Calculated properties

[ωB97X-D3(BJ)] the reactant complex of the gas-phase ligand exchange TaBr5 + SiH(CH3)3 → TaHBr4 + SiBr(CH3)3, singlet: d(Ta–Br) for the bond broken by the reaction = 2.47 Å, tantalum-bromine bond order from Mayer analysis for the bond that the reaction breaks = 1.11, d(Si–H) for the bond broken by the reaction = 1.52 Å, silicon-hydrogen bond order from Mayer analysis for the bond that the reaction breaks = 0.58, Ta-H bond distance (bond that forms during the reaction) = 1.96 Å, Mayer bond index of the Ta-H bond that the reaction creates = 0.28